{"formula": "monostrontium ruthenate", "sg": "No. 140", "case": "+2.4% axial strain along [100] at fixed cross-section", "measured": "unstrained SrRuO3 (perovskite, Pnma): ordered moment = 1.4 μB (for Ru, neutron diffraction)", "xc": "PBEsol", "mean density of states in a window of roughly ±0.2 eV centred on E_F [states/eV per atom]": 0.562, "spin polarization around the Fermi energy [%]": -21.64, "maximum local spin moment [μ_B]": 1.113, "strain-induced change in total energy [meV atom⁻¹]": 5.314, "axial stress under uniaxial loading (tensile positive) [GPa]": 6.221}